First-principles data

At the r2SCAN-D4/SMD//B3LYP-D4 level, the cleavage of the Si–Cl bond in Si(OH)3-Cl by aqueous HF (3 further explicit waters, etchant at 1 mol/L, direct path with no adduct) (remark: this method missed its lab check) shows a maximum Gibbs energy rise from the reactants or any minimum to a later transition state at 25 °C of 41.0 kJ/mol and a log10 of the Eyring rate constant per bond (s⁻¹) at 25 °C and 1 M etchant of 5.6.